| Compound | Space group | Theory | Remark | BaSr3O4–BaCa3O4 mixing energy (Pm-3m endmembers as reference) [meV per atom] |
|---|---|---|---|---|
| BaSr2CaO4 | P4/mmm | PBEsol | doubtful: the cell and its end members may not have kept one structure | 14.17 |